{"compound": "CsMnVO4", "space_group": "I-4", "method": "r²SCAN+U", "largest atomic moment [μB]": 3.98, "magnetisation [T]": 0.00, "lead of parallel spins over the best other order [meV per magnetic atom]": -5.5}
{"compound": "Ni11Be9", "space_group": "C2/m", "method": "r²SCAN", "net magnetic moment [μB/atom]": 0.00}
{"compound": "AgCuB2S4", "space_group": "I-4", "method": "r²SCANh", "calculated least direct gap [eV]": 2.92, "density [g/cm³]": 4.41, "energy above competing phases [meV/atom]": 56}
{"compound": "K2Cu2Cd(CN)6", "space_group": "C2/m", "method": "r²SCAN", "volume [Å³/atom]": 18.5}
{"compound": "Pb4SbF11", "space_group": "I4", "method": "r²SCAN with spin-orbit coupling", "valley splitting of the valence edge in r2SCAN [meV]": 1}
{"compound": "TlOCl", "space_group": "Pmmn", "method": "optB86b-vdW", "net magnetic moment [μB/atom]": 0.00}
{"compound": "VSbO4", "space_group": "I41md", "method": "r²SCAN", "calculated band gap [eV]": 0.12}
{"compound": "Er3O3ICl2", "space_group": "C2/m", "method": "PBE", "remark": "4f moments left out", "net magnetic moment [μB/atom]": 0.00}